First-principles data

PBEsol+D3 gives CaPb2O5 (space group C2/c) a volume of 15 Å³ per atom.
DFT-LDA gives ε-W2C a volume of 12 Å³ per atom.
MACE-MPA-0 (machine-learned potential) gives intermetallic Pt3Tl7 (space group Im-3m) a volume of 25 Å³ per atom.
DFT (PBEsol) predicts that TiSn3S4Te4 (space group C2) (biaxially strained by -0.75% in the (100) plane) has a volume of 27 Å³ per atom.
DFT (PBEsol) gives intermetallic Sr2Au6In (space group Fm-3m) (at 2 gigapascals) a volume of 23 Å³ per atom.
DFT (PBEsol) predicts that Ba2SrWO6 (space group C2/m) (+0.75% biaxial strain in the (010) plane) has a volume of 16 Å³ per atom.
r2SCAN meta-GGA predicts that GaAl4BAs6 (space group P3m1) has a volume of 21 Å³ per atom.
r2SCAN meta-GGA gives Ni2GeSe4 (space group Fd-3m) a volume of 20 Å³ per atom.